Within DFT-r2SCAN, a neutral Ru_{i} center in KRuTeO6 (P312) (27 atoms per supercell) (remark: not the ground state) is found to have a largest displacement of a host atom of 0.212 angstrom.
A neutral S_{i} center in cesium nickel sulfide (Cs2Ni3S4) (Fmmm) (relative to the pure elements, supercell of 36 atoms) was studied in DFT-HSE06, where its energy of formation equals 0.5 eV.